First-principles data

the reaction SiF2* → SiF* + F* on Mo(110) by r2SCAN+rVV10//rev-vdW-DF2 (remark: not checked against measurements) → reaction energy (each species adsorbed separately) -0.56 eV